Calculated properties

An aluminum-site vacancy adjacent to interstitial hydrogen in θ-Al2O3 (+1 charge state, spin-3/2, at the Al site with 4 O neighbors at an average distance of 1.77 Å, near-Cs symmetry) was studied in PBEsol on HSE06 geometries, where its net spin on all the Al atoms equals -0.04 electrons, its net spin on all the H atoms equals 0.00 electrons and its net spin on all the O atoms equals 3.04 electrons.
Within DFT-HSE06, a substitutional silicon impurity at the aluminum site adjacent to a nitrogen-site vacancy in wurtzite AlN [P6_3mc] (spin-1/2 center with charge -3, near-Cs symmetry) is found to have a net spin on all the Al atoms of 0.26 electrons, a net spin on all the N atoms of 0.34 electrons and a net spin on all the Si atoms of 0.40 electrons.